Calculated properties

With r²SCAN+rVV10 with independent particles and HSE06's gap, at long wavelengths, we obtain for BaSSnTe [P4/nmm] a long-wave birefringence by independent particles of 1.587 and a long-wave refractive index by independent particles of 4.19.
With r²SCAN+rVV10 with independent particles and HSE06's gap, at long wavelengths, we obtain for Cs2SCl5 [P4/mmm] a long-wave birefringence by independent particles of 0.456 and a long-wave refractive index by independent particles of 2.18.
Calculations on Cd2Cl5(CN) [Cm] with r²SCAN+rVV10 with independent particles and HSE06's gap, at long wavelengths yield a long-wave birefringence by independent particles of 0.510 and a long-wave refractive index by independent particles of 1.78.
Calculations on AcBrTe [Pmmn] with r²SCAN with independent particles and HSE06's gap, at long wavelengths yield a long-wave birefringence by independent particles of 0.236 and a long-wave refractive index by independent particles of 2.19.
With r²SCAN+rVV10 with independent particles and G0W0's gap, at long wavelengths, we obtain for SnZr [F-43m] a long-wave birefringence by independent particles of 0.000 and a long-wave refractive index by independent particles of 4.42.
With r²SCAN with independent particles and r²SCAN's gap, at long wavelengths, we obtain for Ca3Zn2As2H4 [R-3m] a long-wave birefringence by independent particles of 0.046 and a long-wave refractive index by independent particles of 2.71.
With r²SCAN with independent particles and HSE06's gap, at long wavelengths, we obtain for Ca3MgTiN4 [P-1] a long-wave birefringence by independent particles of 0.068 and a long-wave refractive index by independent particles of 2.35.
With r²SCAN+rVV10 with independent particles and HSE06's gap, at long wavelengths, we obtain for CsGeI3 [R3m] a long-wave birefringence by independent particles of 0.018 and a long-wave refractive index by independent particles of 2.61.
With r²SCAN+rVV10 with independent particles and HSE06's gap, at long wavelengths, we obtain for KAuBr2 [I4/mcm] a long-wave birefringence by independent particles of 0.279 and a long-wave refractive index by independent particles of 1.99.
Calculations on Cl6MgTi [R3] with r²SCAN+rVV10 with independent particles and G0W0's gap, at long wavelengths yield a long-wave birefringence by independent particles of 0.019 and a long-wave refractive index by independent particles of 1.89.
Calculations on Ba2GaSbS5 [Pnma] with r²SCAN+rVV10 with independent particles and HSE06's gap, at long wavelengths yield a long-wave birefringence by independent particles of 0.081 and a long-wave refractive index by independent particles of 2.41.
Calculations on F4OSnTi [P4] with r²SCAN with independent particles and HSE06's gap, at long wavelengths yield a long-wave birefringence by independent particles of 0.203 and a long-wave refractive index by independent particles of 1.77.
Calculations on Cl6In2LiSc [Fm-3m] with r²SCAN+rVV10 with independent particles and HSE06's gap, at long wavelengths yield a long-wave birefringence by independent particles of 0.000 and a long-wave refractive index by independent particles of 2.02.
Calculations on Br6InRbZr [R3] with r²SCAN+rVV10 with independent particles and HSE06's gap, at long wavelengths yield a long-wave birefringence by independent particles of 0.039 and a long-wave refractive index by independent particles of 2.07.
With r²SCAN+rVV10 with independent particles and HSE06's gap, at long wavelengths, we obtain for Cl2ISi6 [C2/m] a long-wave birefringence by independent particles of 0.057 and a long-wave refractive index by independent particles of 2.64.
With r²SCAN+rVV10 with independent particles and G0W0's gap, at long wavelengths, we obtain for Cl6MgTe [P-31m] a long-wave birefringence by independent particles of 0.048 and a long-wave refractive index by independent particles of 1.86.
Calculations on GaITe [Pmn21] with r²SCAN+rVV10 with independent particles and HSE06's gap, at long wavelengths yield a long-wave birefringence by independent particles of 0.062 and a long-wave refractive index by independent particles of 2.58.
Calculations on F4O5Tc2 [P-1] with r²SCAN+rVV10 with independent particles and HSE06's gap, at long wavelengths yield a long-wave birefringence by independent particles of 0.324 and a long-wave refractive index by independent particles of 2.21.
With r²SCAN+rVV10 with independent particles and HSE06's gap, at long wavelengths, we obtain for Si2ICl [P3m1] a long-wave birefringence by independent particles of 0.001 and a long-wave refractive index by independent particles of 2.39.
With r²SCAN with independent particles and G0W0's gap, at long wavelengths, we obtain for LiMoO6Ta [Pbcn] a long-wave birefringence by independent particles of 0.194 and a long-wave refractive index by independent particles of 2.23.
Calculations on Cl4Mg2Te2W [P3m1] with r²SCAN+rVV10 with independent particles and HSE06's gap, at long wavelengths yield a long-wave birefringence by independent particles of 0.544 and a long-wave refractive index by independent particles of 2.63.
With r²SCAN with independent particles and r²SCAN's gap, at long wavelengths, we obtain for AsHNa4 [I41/a] a long-wave birefringence by independent particles of 0.082 and a long-wave refractive index by independent particles of 2.44.
With r²SCAN+rVV10 with independent particles and HSE06's gap, at long wavelengths, we obtain for AsP2Sb [Cm] a long-wave birefringence by independent particles of 0.312 and a long-wave refractive index by independent particles of 4.12.
Calculations on Al2Se4Sr [Cccm] with r²SCAN with independent particles and G0W0's gap, at long wavelengths yield a long-wave birefringence by independent particles of 0.089 and a long-wave refractive index by independent particles of 2.17.